Calculated properties

compound & space group & theory & In-site bond length averaged over the 6 nearest neighbours [Å] \\
\hline
Ga₃InO₆ & Cm & GGA-PBE & 2.178 \\